Simulation summary

## trigonal LaH₂I (space group P3̄m1, trigonal), substitutional Y impurity at the La site, x_Y = 12.5%
DD-r2SCANH results
calculated maximum bandgap in the neighbourhood of the Fermi energy: 3.567 eV
calculated occupied-unoccupied gap: 3.567 eV

## Zn2OS (space group I-42d), (110) surface, 3.5 Å film
WC results
calculated direct band gap: 3.079 eV

## 6H-BaFeO₃
MS1 results
electronic DOS in a window of about ±0.4 eV centered on the Fermi energy: 0.206 states/eV per atom
spin polarization ratio near the Fermi energy: -98.46 %
maximum atom-resolved spin moment: 3.891 μB

## tetragonal Ta₄Nb intermetallic (space group I4/m, tetragonal), (001) surface, 8.2 Å slab
HISS results
remark: doubtful: it includes the strain energy of another functional's geometry
surface energy: 2.70 J m-2

## monoclinic Rb₂LaBiSe₄ (rubidium lanthanum bismuth selenide) (space group P2/m, monoclinic), substitutional Zn impurity at the Bi site, sublattice concentration 1/4
PBEsol results
net spin magnetisation per cell: 1 μB
maximum atom-resolved spin moment: 0.345 μB

## Sr2PbSnO6 (space group P21/c), Sb substituting for Pb, 1 in 4
r²SCAN results
remark: doubtful
substitutional energy: -1.94 eV

## orthorhombic AgNi₂GaF₈ (silver nickel gallium fluoride) (space group Cmmm, orthorhombic)
PBEsol results
elastic Debye temperature θD: 328.0 K

## ZrHgS2 (space group C2/c), (100) surface, 6.2 Å film
HSE06 results
remark: doubtful: it includes the strain energy of another functional's geometry
surface energy: 0.38 J m-2

## tetragonal PtNi₂Cu₃Al₆ intermetallic (space group P4mm, tetragonal)
AM05 results
electronic DOS in a window of about ±0.4 eV centered on the Fermi energy: 0.259 states/eV per atom

## monoclinic Pt₂SSe₂Te (space group Pm, monoclinic), substitutional P impurity at the Te site (site 2 of 2), sublattice concentration 1/4
r²SCAN results
remark: doubtful: it includes the strain energy of another functional's geometry
substitutional energy: 0.32 eV

## HfVSnS6 (space group Cm), sheet, 2 layers
rVV10 results
cleavage energy Ecl: 0.40 J m-2

## orthorhombic Sr₂ZnPAs (110) surface (space group Cmc2₁, orthorhombic), 16.3 Å slab
HSE06 results
surface energy: 0.90 J m-2

## tetragonal BaWO₄
HSE06 results
calculated maximum bandgap in the neighbourhood of the Fermi energy: 6.340 eV
calculated occupied-unoccupied gap: 6.340 eV

## trigonal K₂BaMnV₂O₈ (space group P3̄m1, trigonal), neutral Ba antisite on the K site, 28-atom supercell, elemental reference states
vdW-DF results
remark: doubtful: it includes the strain energy of another functional's geometry
E_form: -0.57 eV

## HfZn3Ga3 (space group R-3m), Sn substituting for Ga, 1 in 12
r2SCAN+SOC results
electronic DOS in a window of about ±0.4 eV centered on the Fermi energy: 0.236 states/eV per atom

## tetragonal ScRhPt₂ intermetallic (space group P4/mmm, tetragonal), neutral Pt vacancy, supercell size: 32 atoms
PBEsol results
electronic DOS in a window of about ±0.4 eV centered on the Fermi energy: 0.809 states/eV per atom

## trigonal Hg₂Zn₂SeTe₃ (112̄0) surface (space group P3m1, trigonal), 8.7 Å slab
PBEsol results
surface energy: 0.19 J m-2

## tetragonal Pt₄Pd₅Zn₄ intermetallic (space group I4/m, tetragonal)
HISS results
electronic DOS in a window of about ±0.4 eV centered on the Fermi energy: 0.393 states/eV per atom

## tetragonal Sr₂CoOsO₆
BEEF-vdW results
electronic DOS in a window of about ±0.4 eV centered on the Fermi energy: 0.645 states/eV per atom
spin polarization ratio near the Fermi energy: 14.42 %
maximum atom-resolved spin moment: 2.638 μB

## tetragonal Ag₂MnSnS₄ (silver manganese tin sulfide) (space group I4̄, tetragonal), substitutional Bi impurity at the Sn site, sublattice concentration 1/4
optPBE-vdW results
remark: doubtful: it includes the strain energy of another functional's geometry
substitutional energy: 1.07 eV

## monoclinic Ba₂LaTaO₆ (barium lanthanum tantalum oxide) (space group C2/m, monoclinic), substitutional Pb impurity at the Ta site, sublattice concentration 1/4
optB88-vdW results
net spin magnetisation per cell: 1 μB
maximum atom-resolved spin moment: 0.121 μB

## NaCuZnSnS4 (space group I-4)
LDA results
harmonic mean of the directional hole effective masses: 0.365 m_e
Na₂ZnSnS₄–Cu₂ZnSnS₄ mixing energy (I4̄2m endmembers as reference): 29.00 meV atom⁻¹
polycrystalline shear modulus in the Voigt-Reuss-Hill approximation: 17.60 GPa
Young's modulus (Voigt–Reuss–Hill average): 48.50 GPa
Poisson's ratio from the Hill-averaged bulk and shear moduli: 0.378
isotropic aggregate VP: 4.786 km s⁻¹

## orthorhombic Cs₂AgCuO₄ (cesium silver copper oxide) (space group Amm2, orthorhombic)
SevenNet-0 (machine-learned potential) results
lowest zone-center optical phonon frequency (negative if imaginary): 49.78 1/cm

## Rb2LiAlH6 (space group Fm-3m), Cs substituting for Rb, 1 in 8
LDA results
substitutional energy: 0.14 eV